Calculated properties

| Formula | Symmetry | System | Theory | Remark | Result | experimental value |
|---|---|---|---|---|---|---|
| triclinic HgGa₇P₄As₄ | P1 | far configuration | GFN1-xTB (tight binding) | doubtful: the cell, or its vacuum, may be too small for this result | pair interaction energy E_int (negative values indicate attraction) -0.585 eV | - |
| Sr2Pd3InSn4 | P-4m2 | neutral In interstitial, 30-atom cell | HSE06 hybrid DFT | - | D(E) averaged from about 0.4 eV below to about 0.4 eV above E_F 0.305 states/eV per atom | - |
| ZnMg₂Si | - | (010) film, ~8 Å thick, indexed on the ordered crystal's axes, outermost Mg replaced by Ca | HSE06 hybrid DFT | - | calculated E_gap 0.00 eV | - |
| rocksalt ZnO | Fm-3m | - | DD-RSH-CAM | - | calculated largest spacing between adjacent energy levels near the Fermi level 4.021 eV; calculated E_LUMO − E_HOMO 4.021 eV | ZnO (P63mc): band gap 3.2 eV (300 K) |
| K2TeI2Br2 | Fmmm | - | GGA-PBEsol | - | heat of formation -1.15 eV/atom | - |
| monoclinic PbSn₂Cd₃As₃Sb₃ | Cm | - | r²SCAN+rVV10+SOC | - | D(E) averaged from about 0.4 eV below to about 0.4 eV above E_F 0.118 states/eV per atom | - |
| trigonal Ga₃InMgBa | P3m1 | - | optB86b-vdW | doubtful: it includes the strain energy of another functional's geometry | alloy formation enthalpy from the P6/mmm parent compounds BaMgGa₄ and BaMgIn₄ 23.00 meV per atom | - |
| trigonal InSbSe₃ | P3m1 | sheet, thickness 1 layer | r²SCAN+D3(BJ)-ATM | doubtful | valence band maximum below the vacuum level 5.45 eV | - |